Calculated properties

AsNOTh2 (space group P3m1, no. 156) by HSE06 hybrid DFT -> computed band gap 1.53 eV
GeH6N2S6Zn (space group I212121, no. 24), start: r²SCAN by GW (G0W0@r²SCAN) -> computed band gap 5.11 eV
CrS (space group P42/mmc, no. 131) by HSE06 hybrid DFT -> computed band gap 2.73 eV
As2Ba2Mn2Se6Te6Zn11 (space group P-4m2, no. 115) by r²SCAN+rVV10 -> computed band gap 0.77 eV
CaCdK2Sb2 (space group Pmc21, no. 26) by G0W0 with spin-orbit coupling -> computed band gap 1.10 eV
Nb2S2Se (space group C2221, no. 20), spin polarization neglected by r²SCAN+rVV10 -> computed band gap 0.00 eV
Cl6MnTe (space group Pnn2, no. 34) by HSE06 hybrid DFT -> computed band gap 3.09 eV
Ag3O4V (space group Cc, no. 9) by HSEsol -> computed band gap 2.77 eV
CsCuGeS4 (space group P42/mnm) by DD-r²SCANH with spin-orbit coupling -> computed band gap 2.66 eV
BP3N6 (space group C2) by r2SCAN meta-GGA -> computed band gap 3.04 eV
GaInLi2Se4 (space group I-4, no. 82) by DD-r²SCANH with spin-orbit coupling -> computed band gap 3.34 eV
Mn2Si (space group Fm-3m, no. 225) by HSE06 hybrid DFT -> computed band gap 0.44 eV